Computed values

Compound; Symmetry; Case; Theory; Remark; Isotropic hyperfine parameter a for ²⁷Al [MHz]; ²⁷Al anisotropic hyperfine constant b (A∥ = a + 2b) [MHz]
wurtzite AlN; P63mc; Li on Al's site next to Sc on Al's site, charge +1, spin 3/2, about Cs symmetry, nucleus: Al with 4 N at 1.87 to 1.89 Å, 5.1 Å from the atom with the most spin, mean of 2 alike; HSE06; the isotropic part lacks core polarization; -9.15; 0.34
alpha-Al2O3; R-3c; Ca on Al's site next to Hf on Al's site, charge +2, spin 1, about C1 symmetry, nucleus: Al with 6 O at 1.79 to 2.16 Å, 5.86 Å from the atom with the most spin; HSE06; the isotropic part lacks core polarization; -12.0; 0.28